Computed values

DFT (PBEsol) gives Fe2Ni3Ru3 (Pmmm) (-2.4% uniaxial strain parallel to [010]) a lattice constant a of 3.607 Å, a length of lattice vector b of 3.528 Å, a cell parameter along the c axis of 7.338 Å, a crystal density of 10.51 g/cm³, a mean nearest-neighbour distance of 2.523 Å and a minimum distance from Ni to its nearest neighbors of 2.523 Å. DFT (PBEsol) gives NiAs-type MoN (under biaxial strain of -0.5% in the (0001) plane) a density of states within about 0.2 eV of the Fermi energy of 0.464 states/eV per atom, a Fermi velocity averaged over the Fermi surface of 7.017 10⁵ m/s, a strain energy per atom of 1.056 meV atom⁻¹ and a direction-averaged in-plane stress σip (positive for tension) of -3.501 GPa. AM05 gives Hf4N5Zr (R-3m) (under biaxial strain of +2% in the (010) plane) a density of states within about 0.2 eV of the Fermi energy of 0.304 states/eV per atom, a strain energy per atom of 15.19 meV atom⁻¹ and a direction-averaged in-plane stress σip (positive for tension) of 10.14 GPa. DFT-LDA gives As3Ga5P2 (I-4m2) (under biaxial strain of -1.6% in the (001) plane) (remark: doubtful) a me* of 0.07 m_0. r2SCAN meta-GGA gives O4VW (Pc) (remark: doubtful: it includes the strain energy of another functional's geometry) a ΔEf of -2.4 eV/atom. r2SCAN meta-GGA gives a 2D form of Sb4Se3Te3 (strained +4.5% along both in-plane axes) a mean nearest-neighbour distance of 2.813 Å, a separation of the outermost nuclei along the surface normal of 7.006 Å, a minimum distance from Te to its nearest neighbors of 2.864 Å and a longest Te–X distance (X = first-shell neighbor) of 3.360 Å. TPSS gives K2ZrWO6 (P4/mmm) a density of states within about 0.2 eV of the Fermi energy of 0.098 states/eV per atom. DFT (PBEsol) gives WZr2 (Cmmm) a cell volume per atom of 19 Å^3/atom.